Computed values

1. Pd₃Zn₂In (P4/mmm, tetragonal): r2SCAN E_form -0.6 eV per atom
2. TiPd₂CuAu (P2₁/m, monoclinic): r2SCAN E_form -0.4 eV per atom
3. C₁₄H₁₈N₄O₂ (P-1, triclinic): r2SCAN+rVV10 E_form -0.2 eV per atom
4. Cu8Si (I4/mmm): r2SCAN E_form 0.0 eV per atom
5. LaYPdZn (Amm2, orthorhombic): r2SCAN E_form -0.6 eV per atom
6. Ru₅IrGa₆ (Immm, orthorhombic): r2SCAN E_form -0.4 eV per atom
7. Bi₂ZnCrO₆ (P1, triclinic): r2SCAN+U E_form -1.6 eV per atom
8. V₃Ni₅ (Cmmm, orthorhombic): r2SCAN E_form -0.2 eV per atom
9. WCr₃B₂ (Fmm2, orthorhombic): r2SCAN E_form -0.2 eV per atom
10. Ag₃(PF₆)Br₂ (C2/m, monoclinic): r2SCAN E_form -1.8 eV per atom
11. InTe (P-6m2): r2SCAN+rVV10 E_form -0.4 eV per atom [observed: InTe (I4/mcm): formation enthalpy -17.2 kcal/mol (298 K)]
12. La₅Np₂S₁₂ (C2/m, monoclinic): r2SCAN+rVV10 E_form -2.2 eV per atom